Calculations on Mo2NbN3 (space group P-6, hexagonal) with SevenNet-0 (machine-learned potential) (remark: without LO-TO splitting) yield a highest Γ-point phonon frequency of 577 1/cm.
Calculations on PbZnTe2 (space group P-4m2) with AM05 (remark: doubtful: the gap is so narrow that the bands may be inverted) yield an orientationally averaged effective hole mass (harmonic average) of 0.412 m_e.
With PBE, we obtain for HfFePd (space group P-62c, hexagonal) a cell parameter a of 7.190 angstrom and a c of 6.641 angstrom.
Calculations on a 2D form of GeSSe with r2SCAN yield a mean nearest-neighbour distance of 2.444 angstrom, a thickness between the outermost atoms of 3.016 angstrom, a cell parameter a of 3.518 angstrom, a unit cell dimension b of 6.068 angstrom and an average of the 6 shortest interatomic distances from the Ge site of 2.483 angstrom.